Formula & Space group & Case & Theory & Remark & Result \\
\hline
surface step MoO2Br2* + H* → MoO2Br* + HBr* on the (110) face of molybdenum & - & - & optB88-vdW//rev-vdW-DF2 & the same calculation in rev-vdW-DF2 missed its lab check; only an estimate, as no saddle converged; the top lies below the separated reactants or products & activation energy relative to the separately adsorbed reactants 2.14 eV \\
gas-phase ion-pair formation e⁻ + Nb(OMe) → Nb⁺ + OCH3⁻ + e⁻ & - & - & ωB97M-V//ωB97X-D3(BJ) & not checked against measurements; an atom's spin-orbit lowering may be too small & thermochemical threshold Eth(0 K) 9.26 eV \\
monoclinic IGZO & P2/m & V_In, with its cations ordered, on the In site with 6 O neighbours at a mean 2.19 Å, net spin 1 μB at charge 0 and 2 μB at charge -1, in a metastable form at charge 0 & HSE06 & may be a broken-symmetry spin state; one charge is never the lowest (negative U); other motions may carry the capture; the carrier changes its orbital on the way; from an extrapolated curve; such barriers missed their lab check, and real ones can be far lower & Marcus barrier for electron capture in charge state 0 0.31 eV \\
stack of orthorhombic Hf0.5Zr0.5O2 between W(001) electrodes & - & - & HSE06 & one small model of the interface & electrons gained by the electrode per interface area (QTAIM/Bader) -1.98 per nm² \\
hydroxylated monoclinic HfO2(-111), with 2.3 terminal OH and 2.3 bridging OH per nm² & - & surface Hf atom (bonded to 6 O, and to F of the adsorbate; 1.5 Å below the adsorbate-free surface's top heavy atom; one of 3 alike) beside the adsorbed product of the step O-H* + WF6 → O-WF5* + HF, coverage 0.76 per nm² & r2SCAN ΔSCF on r2SCAN+rVV10 geometries & its lab check passed, but had no case like this; its calibration, in a metal, may not carry over; the product may have lower forms; less sure for a transition metal in a compound & Hf 4f7/2 XPS binding energy referred to the vacuum level of the surface before adsorption and calibrated to a single measured peak 21.62 eV \\
dissociative electron ionisation of an isolated SnBr2 molecule giving neutral SnBr, Br⁺ and 2 outgoing electrons & - & - & CCSD(T)//ωB97X-D3(BJ) & not checked against measurements & thermochemical threshold Eth(0 K) 14.97 eV \\
IrCl(CO)3 + SiH4 → Ir(SiH3)(CO)3 + HCl silylation transition state in the gas phase & - & singlet path, step 1 of 2 & ωB97X-D3(BJ) & - & Ir-Cl bond length (bond that breaks during the reaction) 2.42 Å; Mayer bond order of the Ir–Cl bond broken in the reaction 0.65; H-Si bond length (bond that breaks during the reaction) 1.62 Å; Mayer bond order of the H–Si bond broken in the reaction 0.70; d(Ir–Si) for the bond formed by the reaction 2.59 Å; bond order (Mayer) of the Ir–Si bond formed on going from reactants to products 0.39 \\
Si-terminated C49-TiSi2(021) (unit cell with a < c < b) with an adsorbed layer of NH2 & - & 1.36 nm² cell & rev-vdW-DF2 & the surface itself rearranges & φ (coverage 11.1 nm⁻²) 2.27 eV; mean Bader charge per adsorbate at 11.1 per nm² -0.78 e; φ (coverage 11.8 nm⁻²) 2.47 eV; mean Bader charge per adsorbate at 11.8 per nm² -0.78 e; φ (coverage 12.5 nm⁻²) 2.27 eV; mean Bader charge per adsorbate at 12.5 per nm² -0.78 e \\